Computed values

CaZnPH (P3m1, trigonal)
functional: a calculation of effective masses (r2SCAN on HSE06's structure, without spin-orbit coupling)
average effective mass of holes with the r²SCAN functional: 0.45 m₀
electron DOS mass: 1.32 m₀
m*e along the lightest axis: 0.38 m₀
maximum directional electron effective mass: 0.93 m₀
energy separation to the next conduction band at the CBM: 1.49 eV
hole density-of-states effective mass: 0.43 m₀

Y4Sn3Si (Amm2)
functional: anisotropic Eliashberg theory in PBEsol
anisotropic Eliashberg Tc: 0.0 K

orthorhombic SnCl2
functional: r2SCAN+rVV10
energy above the convex hull of competing phases: 30 meV per atom

perovskite KMgH3
functional: r2SCAN+rVV10
net magnetization: 0.00 μ_B/atom

Au3Zn (Cmce)
functional: r2SCAN+rVV10
ωp (maximum over directions): 4.97 eV
ħω_p,max − ħω_p,min: 0.44 eV

Hg2GeO4 (Fddd)
functional: r²SCAN
electron DOS mass: 0.46 m₀
m*e along the lightest axis: 0.25 m₀
maximum directional electron effective mass: 0.68 m₀
energy separation to the next conduction band at the CBM: 2.83 eV
hole density-of-states effective mass: 10.09 m₀
mh* along the lightest direction: 2.40 m₀

scheelite SrWO4 (I41/a, tetragonal)
functional: HSE06
computed minimum direct band gap: 6.07 eV

Hf3CuAu2Al3 (P-62m, hexagonal), element: Au
functional: PBEsol, harmonic
softest optical mode frequency at q = 0 in GGA-PBEsol (negative if unstable): 94 cm^-1
ω_max(Γ) (PBEsol, no NAC): 342 cm^-1
PBEsol frequency of the softest cell-doubling mode (negative values denote imaginary modes): 58 cm^-1
most negative imaginary-mode wavenumber calculated with the PBEsol functional (0 if none): 0 cm^-1
highest phonon frequency calculated with PBEsol: 357 cm^-1
average phonon frequency (PBEsol): 165 cm^-1